DFT results

formula, space group, theory, result
Al₄As₃P, P-43m, GFN1-xTB (tight binding), polycrystalline shear modulus in the Voigt-Reuss-Hill approximation 30.43 GPa; Young's modulus (Voigt–Reuss–Hill average) 79.51 GPa; max. Γ phonon freq. (computed cell) 386.2 1/cm; formation energy referenced to the F-43m phases of AlP and AlAs -20.06 meV/atom; polycrystalline Poisson's ratio ν (Hill average) 0.306; empirical-model Hv 4.595 GPa
Ti₃Cr₂MoN₆, P-6, PET-OMat-S (machine-learned potential), polycrystalline shear modulus in the Voigt-Reuss-Hill approximation 119.3 GPa; Young's modulus (Voigt–Reuss–Hill average) 308.5 GPa; second-order elastic constant C11 400.9 GPa; second-order elastic constant C12 214.9 GPa; second-order elastic constant C13 115.7 GPa; second-order elastic constant C33 537.4 GPa